DFT results

Formula  System  Theory  Remark  O K-edge absorption cross section at the 1st of 2 peaks [Mb]  Absolute height of the 2nd of 2 peaks in the oxygen K-edge absorption spectrum [Mb]
amorphous InGaZnO4  O atom (neighbours Ga at 1.84 Å (which has 5 O), Ga at 1.85 Å (4 O), Zn at 1.91 Å (4 O)), defect-free, quenched sample 7, 1 eV broadening, energy scale calibrated to ZnO's measured peak  LAK with a full core hole on r2SCAN geometries  not checked against measurements; a learned potential made the glass  1.38  1.15